First-principles data

DFT (r2SCAN) gives a nanosheet of gallium nitride GaN a highest zone-centre vibration of the computed cell of 837.8 cm⁻¹. PET-MAD-S 1.6 (machine-learned potential) predicts that a nanosheet of niobium sulfide NbS₂ has a highest zone-centre vibration of the computed cell of 361.4 cm⁻¹. SevenNet-0 (machine-learned potential) gives Cs3P2BrCl8 (C2/m) a highest zone-centre vibration of the computed cell of 411.1 cm⁻¹ and an energy of mixing from Cs3P2Cl9 and Cs3P2Br9 in the P-3m1 structure of -6.024 meV/atom. DFT (r2SCAN) gives the hafnium tin oxide HfSnO₄ (I4₁/amd) a highest zone-centre vibration of the computed cell of 868.3 cm⁻¹. DFT-PBE gives the sodium lithium cadmium chloride Na₄Li₂CdCl₈ (I4/mmm) a highest zone-centre vibration of the computed cell of 252.1 cm⁻¹. MACE-MPA-0 (machine-learned potential) gives Li₂SO (P6₃mc) a highest zone-centre vibration of the computed cell of 717.9 cm⁻¹. rigid-ion Morse (force field) gives BaSr3Zr2O8 (Amm2) a highest zone-centre vibration of the computed cell of 964.1 cm⁻¹. DFT (r2SCAN) gives Cd4S3Te (Pmm2) a highest zone-centre vibration of the computed cell of 281.9 cm⁻¹. RPBE predicts that Cs2CdHgCl6 (Fm-3m) has a highest zone-centre vibration of the computed cell of 263.0 cm⁻¹. DFT (r2SCAN) gives the rubidium cadmium bromide RbCdBr₃ (Pm3̄m) a highest zone-centre vibration of the computed cell of 189.8 cm⁻¹. MACE-MPA-0 (machine-learned potential) predicts that rock-salt PbTe (Fm3̄m) has a highest zone-centre vibration of the computed cell of 67.23 cm⁻¹. RPBE gives CsKH2F4 (I422) a highest zone-centre vibration of the computed cell of 1622 cm⁻¹. DFT-PBEsol predicts that Cs2TiF6 (P-3m1) has a highest zone-centre vibration of the computed cell of 577.0 cm⁻¹. MACE-MPA-0 (machine-learned potential) gives SrCaHfRuO₆ (I4̄) a highest zone-centre vibration of the computed cell of 751.5 cm⁻¹. PET-OMAD-S (machine-learned potential) predicts that antiperovskite Ca₃NBi (Pm3̄m) has a highest zone-centre vibration of the computed cell of 312.2 cm⁻¹. DFT-PBEsol predicts that Li₂Ga₂Se₃S (Cm) has a highest zone-centre vibration of the computed cell of 460.7 cm⁻¹ and an energy of mixing from LiGaS2 and LiGaSe2 in the R3m structure of 27.39 meV/atom. DFT-PBE predicts that CsRbSnClI₅ (Imm2) has a highest zone-centre vibration of the computed cell of 242.4 cm⁻¹. DFT-PBEsol gives the potassium copper oxide KCu₃O₂ (R3̄m) a highest zone-centre vibration of the computed cell of 661.9 cm⁻¹. PET-MAD-S 1.6 (machine-learned potential) gives K2Na2Pb2P3N (Fmm2) a highest zone-centre vibration of the computed cell of 350.9 cm⁻¹. DFT-PBEsol predicts that the scandium gallium nitride ScGaN₂ (Pmmn) has a highest zone-centre vibration of the computed cell of 631.3 cm⁻¹. DFT-PBE predicts that the lead titanium oxide PbTiO₃ (R3m) has a highest zone-centre vibration of the computed cell of 770.6 cm⁻¹. PW91 predicts that intermetallic CaAg₃ (Pm3̄m) has a highest zone-centre vibration of the computed cell of 186.7 cm⁻¹ and an energy of mixing from Ca and Ag in the Fm-3m structure of -167.8 meV/atom. DFT-PBEsol gives the magnesium zinc selenide Mg₃ZnSe₄ (Cmmm) a highest zone-centre vibration of the computed cell of 318.0 cm⁻¹. DFT-PBEsol predicts that the hafnium titanium zirconium oxide HfTiZr₂O₈ (C222) has a highest zone-centre vibration of the computed cell of 812.3 cm⁻¹. PET-OMat-S (machine-learned potential) gives the strontium hafnium bismuth antimonide SrHfBi₄Sb₂ (P4̄m2) a highest zone-centre vibration of the computed cell of 105.2 cm⁻¹. SevenNet-0 (machine-learned potential) predicts that NiRu3Si8 (Pm-3m) has a highest zone-centre vibration of the computed cell of 307.3 cm⁻¹ and an energy of mixing from NiSi2 and RuSi2 in the Fm-3m structure of -30.65 meV/atom. DFT-PBE gives zinc-blende GaSb (F-43m) (remark: doubtful) a highest zone-centre vibration of the computed cell of 207.8 cm⁻¹. SevenNet-l3i5 (machine-learned potential) predicts that FePbGeTaO₆ (F4̄3m) has a highest zone-centre vibration of the computed cell of 818.1 cm⁻¹. DFT-PBEsol gives HfGeSiN4 (Cc) a highest zone-centre vibration of the computed cell of 886.2 cm⁻¹ and a hole mass (harmonic mean over directions) of 1.453 m_e. SevenNet-l3i5 (machine-learned potential) predicts that Hf2MoWO10 (Cm) has a highest zone-centre vibration of the computed cell of 904.1 cm⁻¹ and an energy of mixing from HfMoO5 and HfWO5 in the Pm structure of 1.197 meV/atom. DFT-PBEsol gives In₄As₃Sb (I4̄2m) a highest zone-centre vibration of the computed cell of 214.0 cm⁻¹. DFT-PBEsol predicts that Li₄Zn₂SiGeO₈ (Pm) has a highest zone-centre vibration of the computed cell of 878.1 cm⁻¹.